{"compound": "amorphous phase of In-Ga-Zn-O with 3:1:1 cation stoichiometry", "system": "O atom (bonded to 4 In at 2.20 to 2.26 Å), defect-free, quenched sample 1", "method": "r2SCAN with semicore states", "remark": "such values missed their lab check; a learned potential made the glass", "¹⁷O quadrupolar coupling constant C_Q [MHz]": 2.44}
{"compound": "amorphous phase of In-Ga-Zn-O with 2:1:1 cation stoichiometry", "system": "O atom (bonded to 1 In and 2 Ga; 3.27 Å from the defect) at an O vacancy (charge 0; the missing O was bonded to 1 Ga and 2 Zn; nearest metals Ga at 1.6 Å, Zn at 1.6 Å, Zn at 2.8 Å, Zn at 3.0 Å and Zn at 3.3 Å)", "method": "LAK on r2SCAN geometries", "remark": "such values missed their lab check; a learned potential made the glass", "¹⁷O quadrupolar coupling constant C_Q [MHz]": 4.80}
{"compound": "amorphous phase of In-Ga-Zn-O with 3:1:2 cation stoichiometry", "system": "O atom (bonded to 1 In and 2 Zn; to 2 In and 2 Zn without the defect; 2.76 Å from the defect) at interstitial H (charge -1; as a hydroxyl; nearest metals In at 2.7 Å, In at 2.8 Å, In at 2.8 Å, Ga at 2.9 Å and Zn at 3.3 Å)", "method": "LAK on r2SCAN geometries", "remark": "such values missed their lab check; a learned potential made the glass; it may ionize in a larger cell; metals trap two of the electrons, and in HSE06 such forms are almost never as stable as charge +1", "¹⁷O quadrupolar coupling constant C_Q [MHz]": 2.65}
{"compound": "amorphous InGaZnO4 with a low mass density of 4.75 g cm⁻³", "system": "O atom (bonded to 1 In and 2 Zn at 1.82 to 2.06 Å), defect-free, quenched sample 5", "method": "LAK on r2SCAN geometries", "remark": "such values missed their lab check; a learned potential made the glass", "¹⁷O quadrupolar coupling constant C_Q [MHz]": 3.33}
{"compound": "amorphous ternary oxide containing gallium and zinc in a mole ratio of 1 to 5", "system": "O atom (bonded to 4 Zn at 1.89 to 1.98 Å), defect-free, quenched sample 2", "method": "r2SCAN with semicore states", "remark": "such values missed their lab check; a learned potential made the glass", "¹⁷O quadrupolar coupling constant C_Q [MHz]": -1.62}
{"compound": "amorphous phase of In-Ga-Zn-O with 1:3:2 cation stoichiometry", "system": "O atom (bonded to 3 Ga at 1.84 to 1.90 Å), defect-free, quenched sample 5", "method": "HSE06 on r2SCAN geometries", "remark": "such values missed their lab check; a learned potential made the glass", "¹⁷O quadrupolar coupling constant C_Q [MHz]": 5.72}
{"compound": "amorphous In-Ga-Zn oxide (In:Ga:Zn = 2:2:1)", "system": "O atom (bonded to 2 In, 1 Ga and 1 Zn at 1.87 to 2.37 Å), defect-free, quenched sample 8", "method": "HSE06 on r2SCAN geometries", "remark": "such values missed their lab check; a learned potential made the glass", "¹⁷O quadrupolar coupling constant C_Q [MHz]": 1.47}
{"compound": "amorphous phase of In-Ga-Zn-O with 1:3:6 cation stoichiometry", "system": "O atom (bonded to 1 In, 1 Ga and 1 Zn; 3.93 Å from the defect) at interstitial H (charge -1; as a hydroxyl; nearest metals Zn at 2.4 Å, Zn at 2.4 Å, Zn at 2.6 Å, Ga at 2.7 Å and Ga at 2.8 Å)", "method": "HSE06 on r2SCAN geometries", "remark": "such values missed their lab check; a learned potential made the glass; metals trap two of the electrons, and in HSE06 such forms are almost never as stable as charge +1; includes a lasting rearrangement of the glass", "¹⁷O quadrupolar coupling constant C_Q [MHz]": 5.38}
{"compound": "amorphous phase of In-Ga-Zn-O with 2:1:2 cation stoichiometry", "system": "O atom (bonded to 1 In, 2 Ga and 1 Zn; to 2 Ga and 1 Zn without the defect; 2.87 Å from the defect) at an O vacancy holding one H (charge -1; as H on metal; the missing O was bonded to 3 In and 1 Ga; nearest metals Ga at 1.6 Å, In at 2.2 Å, In at 2.4 Å, In at 2.5 Å and Ga at 3.4 Å)", "method": "r2SCAN", "remark": "such values missed their lab check; a learned potential made the glass; it may ionize in a larger cell; metals trap two of the electrons, and in HSE06 such forms are almost never as stable as charge +1; includes a lasting rearrangement of the glass", "¹⁷O quadrupolar coupling constant C_Q [MHz]": 3.69, "electric-field-gradient (EFG) asymmetry η": 0.64}
{"compound": "amorphous ternary oxide containing indium and gallium in a mole ratio of 1 to 1", "system": "O atom (bonded to 3 Ga at 1.80 to 1.99 Å), defect-free, quenched sample 1", "method": "r2SCAN", "remark": "such values missed their lab check; a learned potential made the glass", "¹⁷O quadrupolar coupling constant C_Q [MHz]": 5.18, "electric-field-gradient (EFG) asymmetry η": 0.43}
{"compound": "amorphous ternary oxide containing indium and zinc in a mole ratio of 1 to 2", "system": "O atom (bonded to 1 In and 2 Zn at 1.90 to 2.04 Å), defect-free, quenched sample 2", "method": "HSE06 on r2SCAN geometries", "remark": "such values missed their lab check; a learned potential made the glass; the sign means little, as η is near 1", "¹⁷O quadrupolar coupling constant C_Q [MHz]": 5.00}
{"compound": "amorphous phase of In-Ga-Zn-O with 4:1:1 cation stoichiometry", "system": "O atom (bonded to 2 In and 2 Zn at 2.01 to 2.22 Å), defect-free, quenched sample 2", "method": "r2SCAN", "remark": "such values missed their lab check; a learned potential made the glass", "¹⁷O quadrupolar coupling constant C_Q [MHz]": -2.03, "electric-field-gradient (EFG) asymmetry η": 0.66}
{"compound": "amorphous phase of In-Ga-Zn-O with 5:1:3 cation stoichiometry", "system": "O atom (bonded to 1 In, 1 Ga and 2 Zn; 2.86 Å from the defect) at an O vacancy (charge 0; the missing O was bonded to 2 In, 1 Ga and 1 Zn; nearest metals Ga at 1.8 Å, In at 2.1 Å, In at 2.1 Å, Zn at 2.5 Å and Ga at 3.5 Å)", "method": "HSE06 on r2SCAN geometries", "remark": "such values missed their lab check; a learned potential made the glass", "¹⁷O quadrupolar coupling constant C_Q [MHz]": -3.33}
{"compound": "amorphous phase of In-Ga-Zn-O with 10:1:1 cation stoichiometry", "system": "O atom (bonded to 4 In at 2.15 to 2.32 Å), defect-free, quenched sample 4", "method": "r2SCAN with semicore states", "remark": "such values missed their lab check; a learned potential made the glass", "¹⁷O quadrupolar coupling constant C_Q [MHz]": 4.62}
{"compound": "amorphous ternary oxide containing indium and gallium in a mole ratio of 2 to 1", "system": "O atom (bonded to 3 In and 1 Ga; 3.22 Å from the defect) at an O vacancy (charge +2; the missing O was bonded to 3 In and 1 Ga; nearest metals Ga at 2.1 Å, In at 2.2 Å, In at 2.6 Å, In at 2.6 Å and Ga at 3.3 Å)", "method": "LAK on r2SCAN geometries", "remark": "such values missed their lab check; a learned potential made the glass", "¹⁷O quadrupolar coupling constant C_Q [MHz]": 3.12}
{"compound": "amorphous phase of In-Ga-Zn-O with 1:1:4 cation stoichiometry", "system": "O atom (bonded to 1 Ga and 3 Zn; 2.93 Å from the defect) at an O vacancy holding one H (charge +1; as H on metal; the missing O was bonded to 1 In and 3 Zn; nearest metals Zn at 1.9 Å, Zn at 1.9 Å, Zn at 1.9 Å, In at 2.4 Å and Zn at 3.4 Å)", "method": "r2SCAN", "remark": "such values missed their lab check; a learned potential made the glass", "¹⁷O quadrupolar coupling constant C_Q [MHz]": -2.53, "electric-field-gradient (EFG) asymmetry η": 0.75}